Calculated properties

## CuPt₂Co (P4/mmm)
SCAN results
density of electronic states g(E) within roughly 0.2 eV on either side of the Fermi level: 0.626 states/eV per atom
mean magnitude of the group velocity on the Fermi surface: 5.133 10⁵ m/s
spin polarisation near the Fermi level: -43.34 %
highest spin moment of any atom: 2.234 Bohr magnetons

## B4P3Sb (Amm2), -0.75% uniaxial strain along [001]
r²SCAN results
V/N: 13.1 Å³ per atom

## CdSnGe2O6 (R3)
r2SCAN+rVV10 results
CBM effective mass: 0.87 m0

## SnCd₄Te₅ (Imm2)
r²SCAN results
CBM effective mass: 0.53 m0